Simulation summary

With PET-OMat-S (machine-learned potential), we obtain for Fe2CoNi4 in R3m a compression modulus of 168 GPa.